{"compound": "La3Cu2Ga7", "space_group": "R-3m", "method": "r2SCAN meta-GGA", "absorption of a small sphere in water (400 to 700 nm) [μm²/μm³]": 11, "absorption of a small sphere in water (700 to 1350 nm) [μm²/μm³]": 3.3}
{"compound": "BaSrPt2Ga2", "space_group": "P-3m1, trigonal", "method": "r2SCAN meta-GGA", "mean Bader charge (Ba) [e]": 1.27, "mean Bader charge (Sr) [e]": 1.41, "mean Bader charge (Pt) [e]": -1.48, "mean Bader charge (Ga) [e]": 0.14}
{"compound": "NO2F", "space_group": "P21/c", "method": "r2SCAN+rVV10", "energy above hull [meV/atom]": 9, "cohesive energy [eV/atom]": 3.37, "density [g/cm³]": 2.06, "measured": "NO2F (solid): density = 1.92 g/cm³"}
{"compound": "CaCu3Ga2Ru2O12", "space_group": "C2/m, monoclinic", "method": "r2SCAN meta-GGA", "electron density of states mass [m_e]": 0.96, "effective density of conduction states at 300 K [per cm³]": 2.4e+19, "distance to the next conduction band of its spin [eV]": 0.25, "distance to the conduction bottom of the other spin [eV]": 0.57, "hole mass [m_e]": 0.52, "hole density of states mass [m_e]": 1.2}
{"compound": "hurlbutite (CaBe2(PO4)2)", "method": "r2SCAN meta-GGA", "mean Bader basin volume (Ca) [Å³]": 12.4, "mean Bader basin volume (Be) [Å³]": 1.3, "mean Bader basin volume (P) [Å³]": 2.7, "mean Bader basin volume (O) [Å³]": 15.2}
{"compound": "Y4Mg3Ru2", "space_group": "P2/m, monoclinic", "method": "r2SCAN meta-GGA", "remark": "metallic, and in good metals electrons carry most of the heat", "bulk over shear modulus": 2.02, "longitudinal sound speed [km/s]": 4.24, "transverse sound speed [km/s]": 2.32, "mean sound speed [km/s]": 2.58, "Debye temperature [K]": 263, "minimum lattice thermal conductivity [W/(m K)]": 0.58}
{"compound": "Rb2TcIBr5", "space_group": "I4mm, tetragonal", "method": "r2SCAN+rVV10 shifted to the HSE06 gap", "refractive index at 589 nm (across c)": 2.27, "refractive index at 589 nm (along c)": 2.41}
{"compound": "La4MgAg", "space_group": "P4/mmm, tetragonal", "method": "r2SCAN meta-GGA", "resistivity times mean free path along worst axis [×10⁻¹⁶ Ω m²]": 27.9, "spin polarisation of current [%]": 7}